BaMn2Sb2 [I4/mmm], La substituting for Ba, 1 in 5 / PET-OMat-S (machine-learned potential) (remark: doubtful: it relaxed to a cell whose proportions differ from the given one's by over 8%) / energy of substitution 0.2 eV
Nb₂MgO₆ [P-42₁m, No. 113], substitutional Ir impurity at the Nb site (site 1 of 2), site fraction 1/8 / revPBE (remark: doubtful: it includes the strain energy of another functional's geometry) / energy of substitution 7.6 eV
Al₃NO₃ [R-3m, No. 166], substitutional C impurity at the N site, site fraction 1/4 / PBEsol / energy of substitution 5.1 eV
VHfTe₄ [P2/m, No. 10], substitutional Bi impurity at the vanadium site, site fraction 1/4 / PET-OMat-S (machine-learned potential) (remark: doubtful: it includes the strain energy of another functional's geometry) / energy of substitution 1.1 eV